DFT results

Crystal & Case & Theory & Remark & Result \\
\hline
amorphous SiOCN containing 11 atomic percent hydrogen (modeled as Si$_{40}$O$_{40}$N$_{18}$C$_{10}$H$_{14}$) & reaction Si-N + H2O → Si-OH + H-N of one molecule with one Si-N bond, one typical scissile bond of 1.73 Å, first coordination shell of the attacked Si: 2 O, 1 N, 1 C, of the leaving N: 3 Si at 116° and 118° from the bond & r²SCAN+rVV10 & this method missed its lab check on reaction energies; the glass is a bond-switching model; the attacked bond doesn't fully break & free energy of reaction (each gas at 1 bar, 25 °C) 1.45 eV; free energy of reaction (each gas at 1 bar, 400 °C) 2.11 eV; free energy of reaction (each gas at 1 bar, 900 °C) 2.94 eV \\
amorphous organosilicate dielectric (SiCOH) averaging 0.67 methyl groups per silicon atom (simulated as Si$_{27}$C$_{18}$O$_{45}$H$_{54}$) & reaction Si-CH3 + HF → Si-F + CH4 of one molecule with one Si-CH3 bond, one bond selected for low E$_{TS}$, r = 1.83 Å, θ(Si–C–X) = 110°/111°/113°, nearest neighbors of attacked Si: 3 O and 1 C, of leaving C: 3 H and 1 Si & r²SCAN+rVV10 & this method missed its lab check on reaction energies; the glass is a bond-switching model & free energy of reaction (each gas at 1 bar, with the by-product removed to the gas, 25 °C) -1.53 eV; free energy of reaction (each gas at 1 bar, with the by-product removed to the gas, 400 °C) -1.51 eV; free energy of reaction (each gas at 1 bar, with the by-product removed to the gas, 900 °C) -1.44 eV \\
amorphous-phase InGaZnO$_4$ & reaction Zn-O + HF → Zn-F + H-O of one molecule with one Zn-O bond, one representative bond, r = 1.99 Å, attacked atom Zn (neighbors O ×4), leaving atom O (neighbors Zn ×3, In ×1, angles to the bond 107°/108°/126°) & r²SCAN+rVV10 & this method missed its lab check on reaction energies; a learned potential made the glass; other bonds change too; the search is unsure in glasses with a metal; the molecule falls apart with no barrier & free energy of reaction (each gas at 1 bar, 25 °C) 0.59 eV; free energy of reaction (each gas at 1 bar, 400 °C) 1.17 eV; free energy of reaction (each gas at 1 bar, 900 °C) 1.93 eV \\
BPSG with an atomic ratio B:P:Si = 3:2:14 (modeled as Si$_{28}$B$_6$P$_4$O$_{75}$) & reaction P-O + NH3 → P-NH2 + H-O of one molecule with one P-O bond, one representative 1.56 Å P–O bond in a 151° P–O–Si linkage, with 4 O ligands on the attacked P and 1 P and 1 Si on the leaving O & r²SCAN+rVV10 & this method missed its lab check on reaction energies; the glass is a bond-switching model & free energy of reaction (each gas at 1 bar, 25 °C) 0.46 eV; free energy of reaction (each gas at 1 bar, 400 °C) 1.08 eV; free energy of reaction (each gas at 1 bar, 900 °C) 1.86 eV \\
a-SiCN:H (39 at.% H, Si$_{36}$N$_{22}$C$_{28}$H$_{54}$) & reaction Si-C + H2O → Si-OH + H-C of one molecule with one Si-C bond, for one 1.89 Å bond chosen to give a low-energy product, with 1 H, 1 N and 2 C around the Si under attack and 1 H plus 3 Si around the leaving C, at 90°, 110° and 146° to the bond & r²SCAN+rVV10 & this method missed its lab check on reaction energies; the glass is a bond-switching model & free energy of reaction (each gas at 1 bar, 25 °C) -1.64 eV; free energy of reaction (each gas at 1 bar, 400 °C) -1.05 eV; free energy of reaction (each gas at 1 bar, 900 °C) -0.32 eV \\
amorphous-phase Na$_2$Si$_2$O$_5$ & reaction Na-O + H2O → Na-OH + H-O of one molecule with one Na-O bond, at a representative 2.23 Å Na–O bond, with the attacked Na coordinated by 5 O, and the leaving O by 1 Si and 3 Na at 97°, 97° and 134° to that bond & r²SCAN+rVV10 & this method missed its lab check on reaction energies; a learned potential made the glass; other bonds change too; the search is unsure in glasses with a metal; the attacked bond doesn't fully break & free energy of reaction (each gas at 1 bar, 25 °C) 0.87 eV; free energy of reaction (each gas at 1 bar, 400 °C) 1.45 eV; free energy of reaction (each gas at 1 bar, 900 °C) 2.16 eV \\
amorphous-phase Y$_2$O$_3$ & reaction Y-O + HF → Y-F + H-O of one molecule with one Y-O bond, local geometry of one bond selected for a low transition state: length 2.32 Å, Y–O–Y angles involving it 96° and 131°, 6 O nearest neighbours at the attacked Y, 3 Y at the leaving O & r²SCAN+rVV10 & this method missed its lab check on reaction energies; a learned potential made the glass; other bonds change too; the search is unsure in glasses with a metal; the molecule falls apart with no barrier & free energy of reaction (each gas at 1 bar, 25 °C) -1.60 eV; free energy of reaction (each gas at 1 bar, 400 °C) -1.01 eV; free energy of reaction (each gas at 1 bar, 900 °C) -0.25 eV \\
amorphous-phase MgSiO$_3$ & reaction Mg-O + H2O → Mg-OH + H-O of one molecule with one Mg-O bond, at a representative 2.35 Å Mg–O bond, with the attacked Mg coordinated by 6 O, and the leaving O by 1 Si and 3 Mg at 79°, 113° and 126° to that bond & r²SCAN+rVV10 & this method missed its lab check on reaction energies; a learned potential made the glass; other bonds change too; the search is unsure in glasses with a metal; the molecule falls apart with no barrier & free energy of reaction (each gas at 1 bar, 25 °C) 0.82 eV; free energy of reaction (each gas at 1 bar, 400 °C) 1.48 eV; free energy of reaction (each gas at 1 bar, 900 °C) 2.34 eV \\
amorphous SiBCN containing 8 atomic percent hydrogen (modeled as Si$_{28}$B$_{24}$N$_{54}$C$_8$H$_{10}$) & reaction B-C + NH3 → B-NH2 + H-C of one molecule with one B-C bond, at one 1.64 Å bond picked for a low transition state and for a low product, with the attacked B bonded to 1 N and 2 C, and the leaving C to 2 B and 2 Si at angles of 91°, 117° and 121° to the bond & r²SCAN+rVV10 & this method missed its lab check on reaction energies; the glass is a bond-switching model; this glass's gap and easiest reactions may be those of defects & free energy of reaction (each gas at 1 bar, 25 °C) -1.47 eV; free energy of reaction (each gas at 1 bar, 400 °C) -0.81 eV; free energy of reaction (each gas at 1 bar, 900 °C) 0.02 eV \\
a-SiO$_2$ (normal density, bond-switching model) & reaction Si-O + HF → Si-F + H-O of one molecule with one Si-O bond, one bond selected for low E$_{product}$, r = 1.64 Å, θ(Si–O–Si) = 143°, nearest neighbors of attacked Si: 4 O, of leaving O: 2 Si & r²SCAN+rVV10 & this method missed its lab check on reaction energies; the glass is a bond-switching model & free energy of reaction (each gas at 1 bar, 25 °C) -0.76 eV; free energy of reaction (each gas at 1 bar, 400 °C) -0.19 eV; free energy of reaction (each gas at 1 bar, 900 °C) 0.53 eV \\
amorphous-phase HfSiO$_4$ & reaction Si-O + H2O → Si-OH + H-O of one molecule with one Si-O bond, single typical site: bond length 1.62 Å, Si under attack with 4 O neighbors, departing O with 2 Si neighbors and a bond angle of 140° & r²SCAN+rVV10 & this method missed its lab check on reaction energies; a learned potential made the glass; other bonds change too; the search is unsure in glasses with a metal & free energy of reaction (each gas at 1 bar, 25 °C) 0.69 eV; free energy of reaction (each gas at 1 bar, 400 °C) 1.32 eV; free energy of reaction (each gas at 1 bar, 900 °C) 2.11 eV \\
amorphous GeS2 & reaction Ge-S + HF → Ge-F + H-S of one molecule with one Ge-S bond, at one 2.14 Å bond picked for a low product, with the attacked Ge bonded to 3 S, and the leaving S to 2 Ge at an angle of 100° to the bond & r²SCAN+rVV10 & this method missed its lab check on reaction energies; a learned potential made the glass; the molecule splits at another bond first; the attacked bond doesn't fully break & free energy of reaction (each gas at 1 bar, 25 °C) -0.42 eV; free energy of reaction (each gas at 1 bar, 400 °C) 0.12 eV; free energy of reaction (each gas at 1 bar, 900 °C) 0.80 eV \\
amorphous-phase Y$_2$Si$_2$O$_7$ & reaction Si-O + H2O → Si-OH + H-O of one molecule with one Si-O bond, one site chosen for a low-lying TS, bond length 1.57 Å, attacked Si neighbors: 4 O, leaving O neighbors: 1 Si + 1 Y, Si–O–Y angle: 139° & r²SCAN+rVV10 & this method missed its lab check on reaction energies; a learned potential made the glass; other bonds change too; the search is unsure in glasses with a metal; the attacked bond doesn't fully break; includes a lasting rearrangement of the glass & free energy of reaction (each gas at 1 bar, 25 °C) 0.16 eV; free energy of reaction (each gas at 1 bar, 400 °C) 0.83 eV; free energy of reaction (each gas at 1 bar, 900 °C) 1.69 eV \\
amorphous-phase SrTiO$_3$ & reaction Ti-O + H2O → Ti-OH + H-O of one molecule with one Ti-O bond, attack on Ti with 5 O ligands, at one bond of length 1.8 Å selected for a low TS, leaving O attached to 1 Ti and 3 Sr at 100°, 100° and 106° relative to the bond & r²SCAN+rVV10 & this method missed its lab check on reaction energies; a learned potential made the glass; other bonds change too; the search is unsure in glasses with a metal; the attacked bond doesn't fully break & free energy of reaction (each gas at 1 bar, 25 °C) -0.25 eV; free energy of reaction (each gas at 1 bar, 400 °C) 0.38 eV; free energy of reaction (each gas at 1 bar, 900 °C) 1.18 eV \\
amorphous La2Si2O7 & reaction La-O + HF → La-F + H-O of one molecule with one La-O bond, at one 2.36 Å bond picked for a low transition state and for a low product, with the attacked La bonded to 7 O, and the leaving O to 3 La at angles of 109° and 110° to the bond & r²SCAN+rVV10 & this method missed its lab check on reaction energies; a learned potential made the glass; other bonds change too; the search is unsure in glasses with a metal; the molecule falls apart with no barrier; the attacked bond doesn't fully break & free energy of reaction (each gas at 1 bar, 25 °C) -2.20 eV; free energy of reaction (each gas at 1 bar, 400 °C) -1.67 eV; free energy of reaction (each gas at 1 bar, 900 °C) -0.98 eV \\
amorphous-phase ZrO$_2$ & reaction Zr-O + H2 → Zr-H + H-O of one molecule with one Zr-O bond, one typical bond, r = 2.12 Å, θ(Zr–O–Zr) = 107°/108° to it, nearest neighbors of attacked Zr: 7 O, of leaving O: 3 Zr & r²SCAN+rVV10 & this method missed its lab check on reaction energies; a learned potential made the glass; other bonds change too; the search is unsure in glasses with a metal; the attacked bond doesn't fully break & free energy of reaction (each gas at 1 bar, 25 °C) 2.14 eV; free energy of reaction (each gas at 1 bar, 400 °C) 2.66 eV; free energy of reaction (each gas at 1 bar, 900 °C) 3.37 eV \\
amorphous-phase Hf$_2$Si$_2$O$_5$N$_2$ & reaction Hf-O + HF → Hf-F + H-O of one molecule with one Hf-O bond, local geometry of one site selected for a low transition state: Hf–O 2.02 Å, Hf–O–Hf 104°, 6 O nearest neighbours at the attacked Hf, 2 Hf at the leaving O & r²SCAN+rVV10 & this method missed its lab check on reaction energies; a learned potential made the glass; other bonds change too; the search is unsure in glasses with a metal; the molecule falls apart with no barrier; the attacked bond doesn't fully break; includes a lasting rearrangement of the glass & free energy of reaction (each gas at 1 bar, 25 °C) -1.65 eV; free energy of reaction (each gas at 1 bar, 400 °C) -1.09 eV; free energy of reaction (each gas at 1 bar, 900 °C) -0.37 eV \\
amorphous-phase Al$_2$O$_3$ & reaction Al-O + HCl → Al-Cl + H-O of one molecule with one Al-O bond, one typical bond, r = 1.77 Å, θ(Al–O–Al) = 130°/134° to it, nearest neighbors of attacked Al: 5 O, of leaving O: 3 Al & r²SCAN+rVV10 & this method missed its lab check on reaction energies; a learned potential made the glass; other bonds change too; the search is unsure in glasses with a metal; the molecule falls apart with no barrier; the attacked bond doesn't fully break; counted from a lower form of the glass & free energy of reaction (each gas at 1 bar, 25 °C) 2.78 eV; free energy of reaction (each gas at 1 bar, 400 °C) 3.41 eV; free energy of reaction (each gas at 1 bar, 900 °C) 4.24 eV \\
amorphous-phase Zr$_2$Al$_2$O$_7$ & reaction Zr-O + H2O → Zr-OH + H-O of one molecule with one Zr-O bond, local geometry of one bond selected for a low transition state: length 2.18 Å, Zr–O–Zr angles involving it 104° and 133°, 6 O nearest neighbours at the attacked Zr, 3 Zr at the leaving O & r²SCAN+rVV10 & this method missed its lab check on reaction energies; a learned potential made the glass; other bonds change too; the search is unsure in glasses with a metal; the attacked bond doesn't fully break & free energy of reaction (each gas at 1 bar, 25 °C) 0.07 eV; free energy of reaction (each gas at 1 bar, 400 °C) 0.71 eV; free energy of reaction (each gas at 1 bar, 900 °C) 1.52 eV \\
organosilicate glass (SiCOH) with one methyl group to each Si (modelled as Si22C22O33H66) & reaction Si-CH3 + H2O → Si-OH + CH4 of one molecule with one Si-CH3 bond, at one 1.84 Å bond picked as typical, with the attacked Si bonded to 3 O and 1 C, and the leaving C to 3 H and 1 Si at angles of 111°, 111° and 111° to the bond & r²SCAN+rVV10 & this method missed its lab check on reaction energies; the glass is a bond-switching model & free energy of reaction (each gas at 1 bar, with the by-product removed to the gas, 25 °C) -1.14 eV; free energy of reaction (each gas at 1 bar, with the by-product removed to the gas, 400 °C) -1.06 eV; free energy of reaction (each gas at 1 bar, with the by-product removed to the gas, 900 °C) -0.93 eV \\
hydrogenated amorphous silicon carbide (SiC:H) with 42% H (modelled as Si40C44H60) & reaction Si-CH3 + HF → Si-F + CH4 of one molecule with one Si-CH3 bond, at one 1.88 Å bond picked for a low transition state, with the attacked Si bonded to 2 C and 2 Si, and the leaving C to 3 H and 1 Si at angles of 108°, 109° and 114° to the bond & r²SCAN+rVV10 & this method missed its lab check on reaction energies; the glass is a bond-switching model & free energy of reaction (each gas at 1 bar, with the by-product removed to the gas, 25 °C) -1.69 eV; free energy of reaction (each gas at 1 bar, with the by-product removed to the gas, 400 °C) -1.69 eV; free energy of reaction (each gas at 1 bar, with the by-product removed to the gas, 900 °C) -1.66 eV \\
a-SiCN:H (21 at.% H, Si$_{46}$N$_{32}$C$_{26}$H$_{28}$) & reaction Si-H + NH3 → Si-NH2 + H2 of one molecule with one Si-H bond, at one Si–H bond of length 1.49 Å chosen for a low saddle-point energy, with nearest neighbours 1 H and 3 N for the attacked atom and 1 Si for the leaving atom & r²SCAN+rVV10 & this method missed its lab check on reaction energies; the glass is a bond-switching model; this glass's gap and easiest reactions may be those of defects & free energy of reaction (each gas at 1 bar, with the by-product removed to the gas, 25 °C) -0.91 eV; free energy of reaction (each gas at 1 bar, with the by-product removed to the gas, 400 °C) -0.81 eV; free energy of reaction (each gas at 1 bar, with the by-product removed to the gas, 900 °C) -0.73 eV \\
FSG dielectric (SiOF) with [F] = 7 at.% (Si$_{36}$F$_8$O$_{68}$) & reaction Si-O + H2 → Si-H + H-O of one molecule with one Si-O bond, single typical site: bond length 1.62 Å, Si under attack with 4 O neighbors, departing O with 2 Si neighbors and a bond angle of 142° & r²SCAN+rVV10 & this method missed its lab check on reaction energies; the glass is a bond-switching model & free energy of reaction (each gas at 1 bar, 25 °C) 1.70 eV; free energy of reaction (each gas at 1 bar, 400 °C) 2.16 eV; free energy of reaction (each gas at 1 bar, 900 °C) 2.77 eV \\
Si$_{32}$P$_4$O$_{74}$ model of phosphosilicate glass with one phosphorus atom per eight silicon atoms & reaction P=O + H2O → P(OH)-OH of one molecule with one P=O bond, one site chosen for a low-lying TS, bond length 1.45 Å, attacked P neighbors: 4 O, double-bond O neighbors: 1 P & r²SCAN+rVV10 & this method missed its lab check on reaction energies; the glass is a bond-switching model & free energy of reaction (each gas at 1 bar, 25 °C) 0.41 eV; free energy of reaction (each gas at 1 bar, 400 °C) 1.02 eV; free energy of reaction (each gas at 1 bar, 900 °C) 1.79 eV \\
amorphous CaMgSi2O6 & reaction Mg-O + H2O → Mg-OH + H-O of one molecule with one Mg-O bond, at one 2.01 Å bond picked as typical, with the attacked Mg bonded to 6 O, and the leaving O to 1 Si, 2 Mg and 1 Ca at angles of 100°, 110° and 126° to the bond & r²SCAN+rVV10 & this method missed its lab check on reaction energies; a learned potential made the glass; other bonds change too; the search is unsure in glasses with a metal; the attacked bond doesn't fully break & free energy of reaction (each gas at 1 bar, 25 °C) 1.30 eV; free energy of reaction (each gas at 1 bar, 400 °C) 1.97 eV; free energy of reaction (each gas at 1 bar, 900 °C) 2.85 eV \\
amorphous-phase Si$_2$N$_2$O & reaction Si-O + H2O → Si-OH + H-O of one molecule with one Si-O bond, single site chosen for low product energy, bond length: 1.67 Å, attacked Si coordination: 2 O + 2 N, leaving O coordination: 2 Si, bond angle at that O: 89° & r²SCAN+rVV10 & this method missed its lab check on reaction energies; a learned potential made the glass; other bonds change too & free energy of reaction (each gas at 1 bar, 25 °C) -0.35 eV; free energy of reaction (each gas at 1 bar, 400 °C) 0.28 eV; free energy of reaction (each gas at 1 bar, 900 °C) 1.07 eV \\
amorphous SiO2 with one OH group to six Si (modelled as Si36O75H6) & reaction Si-O + H2 → Si-H + H-O of one molecule with one Si-O bond, at one 1.61 Å bond picked as typical, with the attacked Si bonded to 4 O, and the leaving O to 2 Si at an angle of 157° to the bond & r²SCAN+rVV10 & this method missed its lab check on reaction energies; the glass is a bond-switching model & free energy of reaction (each gas at 1 bar, 25 °C) 1.83 eV; free energy of reaction (each gas at 1 bar, 400 °C) 2.30 eV; free energy of reaction (each gas at 1 bar, 900 °C) 2.91 eV \\
amorphous SiN:H network in which H makes up 20% of the atoms (Si$_{44}$N$_{62}$H$_{26}$ cell) & reaction Si-N + HBr → Si-Br + H-N of one molecule with one Si-N bond, at one 1.79 Å bond picked for a low transition state, with the attacked Si bonded to 1 H and 3 N, and the leaving N to 1 H and 2 Si at angles of 119° and 126° to the bond & r²SCAN+rVV10 & this method missed its lab check on reaction energies; the glass is a bond-switching model; the molecule falls apart with no barrier; the attacked bond doesn't fully break; includes a lasting rearrangement of the glass & free energy of reaction (each gas at 1 bar, 25 °C) -0.10 eV; free energy of reaction (each gas at 1 bar, 400 °C) 0.49 eV; free energy of reaction (each gas at 1 bar, 900 °C) 1.26 eV \\
amorphous-phase As$_2$Se$_3$ & reaction As-As + H2O → As-OH + H-As of one molecule with one As-As bond, at one 2.57 Å bond picked as typical, with the attacked As bonded to 2 Se and 1 As, and the leaving As to 2 Se and 1 As at angles of 96° and 97° to the bond & r²SCAN+rVV10 & this method missed its lab check on reaction energies; a learned potential made the glass & free energy of reaction (each gas at 1 bar, 25 °C) 1.15 eV; free energy of reaction (each gas at 1 bar, 400 °C) 1.76 eV; free energy of reaction (each gas at 1 bar, 900 °C) 2.53 eV \\
amorphous Si3N4 & reaction Si-N + HF → Si-F + H-N of one molecule with one Si-N bond, at one 1.66 Å bond picked for a low product, with the attacked Si bonded to 4 N, and the leaving N to 2 Si at an angle of 113° to the bond & r²SCAN+rVV10 & this method missed its lab check on reaction energies; a learned potential made the glass; the molecule splits at another bond first; the attacked bond doesn't fully break & free energy of reaction (each gas at 1 bar, 25 °C) -1.53 eV; free energy of reaction (each gas at 1 bar, 400 °C) -0.95 eV; free energy of reaction (each gas at 1 bar, 900 °C) -0.20 eV \\